Simulation summary

Q: What does r²SCAN give for Au5Ga2Sb2 (P-1)?
A: The average volume of gold atoms by Bader partitioning is 22.2 Å³, the average volume of gallium atoms by Bader partitioning is 14.4 Å³ and the average volume of antimony atoms by Bader partitioning is 22.6 Å³.

Task: estimate the r²SCAN result for ScGa3 (R-3m, rhombohedral).
Answer: average volume of scandium atoms by Bader partitioning 11.5 Å³ and average volume of gallium atoms by Bader partitioning 18.8 Å³

Q: What does r2SCAN+rVV10 give for Rb2TaNiS4 (Fddd, orthorhombic)?
A: The average volume of rubidium atoms by Bader partitioning is 28.4 Å³, the average volume of nickel atoms by Bader partitioning is 13.4 Å³, the average volume of tantalum atoms by Bader partitioning is 14.3 Å³ and the average volume of sulfur atoms by Bader partitioning is 33.3 Å³.

Task: estimate the r²SCAN result for YNb2Ru2 (I4/mmm, tetragonal).
Answer: average volume of yttrium atoms by Bader partitioning 16.4 Å³, average volume of niobium atoms by Bader partitioning 16.6 Å³ and average volume of ruthenium atoms by Bader partitioning 25.3 Å³